First-principles data

Na3NiF6 (space group P21/c)
functional: PBE+U
maximum local spin moment: 2.330 μB